Simulation summary

[GW (G0W0@HSE06)] ScAlCO (space group #186): theoretical smallest direct gap = 3.967 eV
[optB86b-vdW] CaAlAs (space group #139): DOS near EF (about ±0.2 eV) = 0.520 states/eV per atom
[DFT-PBEsol] Y3CuNi2 (space group #123): DOS near EF (about ±0.2 eV) = 0.698 states/eV per atom, shear modulus (VRH average) = 37.62 GPa, isotropic Young's modulus in the Voigt–Reuss–Hill (VRH) scheme = 98.80 GPa, C11 = 141.7 GPa, C12 = 65.44 GPa, C13 = 57.81 GPa
[SCAN0] Hg2Zn4S5Se (space group #160): theoretical band gap = 2.38 eV